Simulation summary

Crystal & Symmetry & Case & Method & Remark & Result \\
\hline
the gas-phase reaction ZnI2 → ZnI + I & - & - & PBE0-D3(BJ) & - & DH_298 (bond dissociation enthalpy) 303.1 kJ/mol; reaction entropy at 298 K and 1 bar 136 J/(mol K) \\
hydroxylated monoclinic HfO2(-111), with 2.3 terminal OH and 2.3 bridging OH per nm² & - & C atom (bonded to H, C and N; one of 2 alike) of intact adsorbed 1,3-dimethylimidazol-2-ylidene, coverage 0.76 per nm² & PBEsol ΔSCF on r2SCAN+rVV10 geometries & not checked against measurements & core-level C 1s binding-energy shift (relative to C bonded to H, C and N in gaseous IMe) 0.34 eV \\
wurtzite InN & P63mc & B on N's site, with the pure elements as reservoirs & hybrid DFT (HSE06) & an unsure finite-size correction; not checked against measurements & defect formation enthalpy with the Fermi energy at midgap 0.99 eV; preferred defect charge q with the electron chemical potential at mid-gap 2 e; formation energy at the VBM for charge state +2 0.31 eV \\
diamond cubic Si & Fd-3m & C on Si's site next to interstitial C, charge 0, spin 1, about D2d symmetry, nucleus: Si with 1 C at 1.90 Å and 3 Si at 2.35 to 2.43 Å, 1.9 Å from the atom with the most spin, mean of 4 alike & DD-PBE0 on HSE06 geometries & the isotropic part lacks core polarization & isotropic ²⁹Si hyperfine parameter A$_{iso}$ -43.0 MHz; A$_{dip}$(²⁹Si) (A∥ = A$_{iso}$ + 2A_dip) -2.98 MHz \\
the reaction SiBrCl* → SiBr* + Cl* on Si-terminated HfSi(210) (axes b < c < a) & - & - & optB88-vdW//rev-vdW-DF2 & not checked against measurements & reaction energy for separately adsorbed reactants and products -0.33 eV \\
amorphous Ga-Zn oxide (Ga:Zn = 1:1) & - & O atom (bonded to 4 Zn; 3.29 Å from the defect) at an O vacancy holding one H (charge -1; as H on metal; the missing O was bonded to 2 Ga and 2 Zn; nearest metals Zn at 1.9 Å, Ga at 2.1 Å, Ga at 2.1 Å, Zn at 2.2 Å and Zn at 3.2 Å) & DFT (r2SCAN) & such values missed their lab check; a learned potential made the glass; metals trap two of the electrons, and in HSE06 such forms are almost never as stable as charge +1 & nuclear quadrupole coupling constant C_Q of ¹⁷O -1.52 MHz; asymmetry parameter of the nuclear quadrupole interaction 0.41 \\
bare Ru(0001) versus methylated amorphous SiO2 (a model of SiOCH), with 2.8 Si-CH3 and 1.4 OH per nm² & - & initial uptake of tricarbonyl(2,3-dimethylbutadiene)ruthenium after the inhibitor acetylacetone (enol) (100 Pa; a layer with a one-molecule gap in each cell wherever it stays), precursor at 10 Pa & transition-state theory on optB88-vdW//r2SCAN+rVV10 (no better than guessing on published processes) & r2SCAN+rVV10 missed its lab check on sticking probabilities; first steps on ideal surfaces, not a film's selectivity; one patch of a glass that a learned potential made; the limits are for a further step that takes 1 s or no time; the slab may have a lower form; this approach missed its lab check on selectivity; uptake on Ru(0001) may be too high; uptake on SiOCH may be too low & lower estimate of log10 of the relative uptake rate, Ru(0001) vs. SiOCH, at T = 250 °C 9.7; lower estimate of log10 of the relative uptake rate, Ru(0001) vs. SiOCH, at T = 350 °C 9.2; log10(uptake rate on Ru(0001) / uptake rate on SiOCH) at 250 °C, upper limit 11.5; log10(uptake rate on Ru(0001) / uptake rate on SiOCH) at 350 °C, upper limit 11.7 \\
β-phase Si$_3$N$_4$(0001) with mixed surface termination, 6.0 NH$_2$ plus 6.0 NH per nm² & - & etch step (*N)2(*NH)Si(NH2) + H2O(g) → (*N)(*NH)Si(NH2)(OH) + *NH (H2O breaking the Si-N back bond (to *N)), 1.50 nm² cell & transition-state theory on RPBE//r2SCAN+rVV10 & r2SCAN+rVV10 missed its lab check on barriers; the saddle may be that of another motion & log10 r (r in s⁻¹ per free site) from the gas phase at 1 Torr, 25 °C -38.4; log10 r (r in s⁻¹ per free site) from the gas phase at 1 Torr, 250 °C -21.4; log10 r (r in s⁻¹ per free site) from the gas phase at 1 Torr, 600 °C -12.3; log10 of the surface reaction rate constant in s⁻¹ at 25 °C, from the adsorbed state -30.1 \\
gaseous HfCl3(O2CH) & - & name: trichloro(formato)hafnium & ωB97M-V without VV10//ωB97X-D3(BJ) & - & total dipole moment 3.21 D \\
fragmentation of surface-bound Al(C$_2$H$_5$)$_3$ into surface-bound Al(C$_2$H$_5$)$_2$ and C$_2$H$_5$ on Al$_3$Sc(111) with Al/Sc termination and a pre-existing Sc adlayer of 10.3 atoms nm⁻² & - & 1.16 nm² cell & RPBE//rev-vdW-DF2 & the surface itself rearranges; the saddle has no imaginary mode on a rigid slab; the program warned about an electronic state & forward barrier E$_a$,fwd, referenced to the adsorbed reactant 0.41 eV \\
Ru(0001), with a quarter layer of O in hcp hollows (2×2) & - & etch step HCl(g) → Cl (on 1 Ru) + H (on 1 O) (HCl splitting its H-Cl bond, starting over Ru and O), 1.01 nm² cell & RPBE//r2SCAN+rVV10 & not checked against measurements & ΔE$_{ads}$ before reaction (negative if bound) -0.02 eV; reaction energy with the separated reactants as the zero of energy -0.38 eV \\
WSSe/WSSe bilayer (AbA BcB, bottom layer S-W-Se, top layer Se-W-S, both read upward) & - & sites lettered from the bottom, anions in capitals, in an applied vertical field D/ε0, positive upward, atoms held fixed & r2SCAN+rVV10 & not checked against measurements & α$_{zz}$/ε_0 (out-of-plane electronic polarizability per area, from the slope of potential step vs. field) 10.61 Å \\
first transition state (TS1) for breaking the Si-N bond of the Si3N4 model cluster Si(NH$_2$)$_2$F-NHSiH$_3$ with HF$_2$⁻(aq) & - & 6 further explicit waters, etchant at 1 mol/L, associative path; at this point: Si-F forms & B3LYP-D4/C-PCM & - & r(Si–N_leaving) 1.690 Å; absolute value of the imaginary frequency 71 cm-1; Si···F distance for the bond being formed 2.813 Å; angle between the incoming and leaving groups at the reaction center 81 deg \\
clean RuAl(110) surface & - & C atom (in C4H11NSi; bonded to 3 H and C; C-C 1.51 Å) of reacted SiH3(NEt2) (split into C4H11NSi (on Al and Ru) and 2 × H (on Ru)), coverage 1.00 per nm² & RPBE ΔSCF on r2SCAN+rVV10 geometries & not checked against measurements; other products may be lower & core-level C 1s binding-energy shift (relative to C bonded to 3 H and C in gaseous SiH3(NEt2), after adding the adsorbate-free surface's work function) -1.31 eV \\
C & Fd-3m & Gd on C's site & r2SCAN with HSE06 band edges & not converged with the cell's size; an unsure finite-size correction; the host's gap may be too narrow; this method missed its lab check; 4f levels left out & (2+/+) CTL above the VBM 0.42 eV; (2+/+) CTL below the CBM 4.87 eV \\
H diffusion toward the bulk at the Cu(110) surface & - & 1.8 H atoms/nm², from its most stable site on the surface to that up to 2.15 Å deep & RPBE on rescaled rev-vdW-DF2 geometries & - & overall activation barrier E$_a$ (not ZPE-corrected) 0.84 eV \\
reaction Ir(cyclo[CCH2CH2CHCHCH2CH2CH])(Cp)* → Ir(Cp)* + cyclo[CCH2CH2CHCHCH2CH2CH]* on Ir(111) & - & - & optB88-vdW//rev-vdW-DF2 & the same calculation in rev-vdW-DF2 missed its lab check; no saddle was found on the path & energy barrier of the proposed pathway from the adsorbed reactant 1.34 eV \\
second transition state in the aqueous cleavage of the Si-O bond of SiF3-OB(OH)3⁻ (a cluster model of borosilicate glass) by water (helped by H3PO4) & - & 3 further explicit waters, etchant at 1 mol/L, associative path; at this point: H transfer & ωB97M-V/SMD//B3LYP-D4 & - & Wiberg bond order between the central Si and the leaving O 0.71; intrinsic atomic orbital (IAO) charge on the Si center 2.00 e; IAO atomic charge on the departing O atom -0.88 e \\
HfCl$_4$ on O-terminated TiN(111), with a full O layer occupying the next N layer's sites & - & coverage 1.08 per nm², intact & r2SCAN+rVV10 & not checked against measurements; an idealized termination; at best metastable, as a reacted form is lower in r2SCAN+rVV10 & adsorption energy (negative if bound) -0.49 eV \\
HfF$_4$ (100) & - & reaction Hf* + 4 F* + CH3OH(g) → Hf vacancy + HfF3(OCH3)(g) + HF(g) at a top Hf atom (originally bonded to 6 F), 1.52 nm² cell & r2SCAN+rVV10 & this method missed its lab check on which materials etch & overall reaction energy per atom removed 4.01 eV \\
amorphous Ga-Zn oxide (Ga:Zn = 1:5) & - & O atom (bonded to 1 Ga and 2 Zn; 3.60 Å from the defect) at interstitial H (charge +1; as a hydroxyl; nearest metals Zn at 2.4 Å, Zn at 2.4 Å, Zn at 2.6 Å, Zn at 2.8 Å and Zn at 2.8 Å) & DFT (r2SCAN) & such values missed their lab check; a learned potential made the glass; includes a lasting rearrangement of the glass & nuclear quadrupole coupling constant C_Q of ¹⁷O 4.16 MHz; asymmetry parameter of the nuclear quadrupole interaction 0.85 \\
low-density amorphous InGaZnO$_4$ (5.24 g/cm³) & - & O atom (bonded to 1 In and 2 Ga; 2.78 Å from the defect) at interstitial H (charge +1; as a hydroxyl; nearest metals Ga at 2.3 Å, Zn at 2.5 Å, In at 2.6 Å, Ga at 2.8 Å and Zn at 3.4 Å) & HSE06 on r2SCAN geometries & such values missed their lab check; a learned potential made the glass; includes a lasting rearrangement of the glass & nuclear quadrupole coupling constant C_Q of ¹⁷O 5.89 MHz \\
O vacancy with added F near the interface of SiO2 on Si0.75Ge0.25(001) strained to Si & - & 1.8 Å into the amorphous SiO2 from interface 1 & hybrid DFT (HSE06) & one site in one model; this method missed its lab check & 0/-1 trap level above the Si$_{0.75}$Ge$_{0.25}$ valence band edge 0.76 eV \\
aqueous cleavage of the P-O bond of [P(O)(OH)2-OP(O)2(OH)]⁻ by water & - & 3 further explicit waters, in pure water, direct path with no adduct & r2SCAN-D4/SMD//B3LYP-D4 & this method missed its lab check & Gibbs free energy of the reactant complex relative to the separated reactants at 25 °C -30.5 kJ/mol; Gibbs energy of the transition state relative to the separated reactants (P-O forms and P-O breaks, 25 °C) 84.2 kJ/mol; Gibbs free energy of the product complex relative to the separated reactants at 25 °C -51.3 kJ/mol \\